[r2SCAN's gap plus its shift to 300 K, by r2SCAN's harmonic phonons, and in part a learned potential's expansion of a structure that it relaxed and DFT didn't] FeGa₃ (space group P4₂/mnm), on the r2SCAN structure: calculated energy band gap = 0.5 eV
[PBE0] A15 V₃Sn (space group Pm-3n) (remark: in its own antiferromagnetic order): magnetic moment per atom = 0.0 μB per atom